Calculated properties

## NaMnCl3 (R-3), -3% biaxial strain in the (11-20) plane
DFT-LDA results
net spin moment: 1.0 Bohr magnetons per atom